{"formula": "Sc2Mn4SiGeC2", "sg": "#38", "case": "+6.75% shear strain between [100] and [001]", "xc": "v2-sregTM", "density of states within about 0.2 eV of the Fermi energy [states/eV per atom]": 0.498, "spin polarization around the Fermi energy [%]": -0.52, "highest spin moment of any atom [μB]": 1.727}
{"formula": "Zr2NiSbP", "sg": "#194", "case": "on the lattice of Zr2NiAsP", "xc": "vdW-DF3-opt2", "remark": "doubtful", "density of states within about 0.2 eV of the Fermi energy [states/eV per atom]": 0.342}